Calculated properties

non-crystalline Si$_{3}$N$_{4}$ with 4.3 surface NH$_{2}$ and 4.3 surface NH per square nanometer, RuO4 adsorbed on a full inhibitor layer of butylamine (bound by BuNH2 → C4H11N*; 1.7 per nm²), less one molecule per cell,, 1.16 nm² surface unit cell
functional: rev-vdW-DF2//r²SCAN+rVV10
remark: not checked against measurements; a better pose may have been missed; one patch of a glass that a learned potential made; the adsorbed precursor is ionized, so this holds only at about one per cell; the slab has a lower form
molecular ΔE$_{ads}$ (negative for binding): -0.85 eV

hydroxylated α-Al2O3(0001), with 15.3 bridging OH per nm², after replacing 10.2 OH per nm² by F, reaction OH(surface) + HF(g) → F(surface) + H2O(g), 1.37 nm² cell
functional: HSE06//r²SCAN+rVV10
remark: not checked against measurements
mean ΔE$_{rxn}$ from zero up to this coverage: -0.57 eV
mean energy change of the reaction on going from 5.1 nm⁻² to this coverage: -0.43 eV

surface decomposition of CH$_{3}$CHNCH$_{3}$* to CH$_{3}$CNCH$_{3}$* + H* on the Al termination of RuAl(100)
functional: optB88-vdW//rev-vdW-DF2
remark: not checked against measurements
surface reaction energy ΔE, each adsorbate in its own cell: -0.06 eV

gaseous Htriaz⁺, doublet, rearranged, cation of: 1,3-diisopropyltriazene
functional: ωB97X-D3(BJ)
remark: the ion is at best metastable
shortest d(C–H): 1.099 Å
shortest C-C distance: 1.495 Å
shortest d(C–N): 1.332 Å
shortest N-N distance: 1.297 Å
shortest d(N–H): 1.016 Å

Si–O bond rupture by aqueous OH⁻ attack on borosilicate glass modeled as the SiF$_{3}$–OB(OH)$_{3}$⁻ cluster, associative pathway, 3 additional explicit waters, etchant concentration 1 mol/L
functional: ωB97M-V/SMD//B3LYP-D4
remark: this method missed its lab check; continuum solvation is poor at so high a charge
electronic energy of the pre-reaction complex with respect to the separated reactants: -37.8 kJ mol⁻¹
electronic energy of the first transition state (Si–O bond formation with hydrogen transfer) with respect to the isolated reactants: -32.0 kJ mol⁻¹
electronic energy of the first intermediate (adduct) relative to the separated reactants: -133.9 kJ mol⁻¹
second-transition-state electronic energy ΔE measured from the isolated reactants (Si–O bond making): -89.1 kJ mol⁻¹
ΔE$_{elec}$ of INT2 (adduct) vs. separated reactants: -94.7 kJ mol⁻¹
ΔE‡ of TS3 for 2 H transfers, measured from the separated reactants: -65.8 kJ mol⁻¹

4H-SiC [P63mc], As on Si's site next to a vacancy of Si, 4H polytype, charge -2, spin 1/2, on the quasi-cubic site of Si and the quasi-cubic site of Si, about C1 symmetry, nucleus: As with 4 C at 1.81 to 1.96 Å, part of the defect, 4.87 Å from the atom with the most spin
functional: HSE06
remark: the isotropic part lacks core polarization; in a test radical the isotropic part was over 25% off the all-electron value
⁷⁵As isotropic hfcc: 3.06 MHz
⁷⁵As anisotropic hyperfine constant b (A∥ = a + 2b): 0.72 MHz

clean (111) surface of platinum, one impact of a neutral 6.8 eV Xe atom, target at 0 K, bombarded at 30° to the normal, line of incidence 1.34 and 1.09 Å from two Pt atoms in the top surface plane, depth zero at the highest host atom, negative on the vacuum side
functional: r²SCAN molecular dynamics
remark: one trajectory, not a mean
projectile kinetic energy at 122.4 fs: 2.87 eV
projectile kinetic energy at 152.4 fs: 3.19 eV
projectile kinetic energy at 210.3 fs: 3.56 eV
projectile kinetic energy at 267.3 fs: 3.51 eV
projectile kinetic energy at 296 fs: 3.49 eV
projectile kinetic energy at 353.5 fs: 3.45 eV

c-Si, defect pair of an interstitial lithium atom and germanium at a substitutional site, charge +1, atom: Si with 3 Si at 2.35 to 2.39 Å, 1 Ge at 2.44 Å and 1 Li at 2.76 Å, 2.4 Å from the defect
functional: HSE06 ΔSCF on r²SCAN geometries
remark: such values missed their lab check; one k-point can split like atoms by about 0.3 eV; the frozen core may make Si's shifts 10 to 20% too large
Si 2p core-electron binding energy shift (ΔCEBE) relative to the pristine lattice: 0.45 eV